Computed values

compound & space group & theory & calculated density [g/cm3] & energy above the convex hull of competing phases [meV atom⁻¹] & cohesion energy [eV per atom] \\
\hline
SrS3 & P-421m, #113 & r²SCAN+rVV10 & 3.46 & 12 & 4.03 \\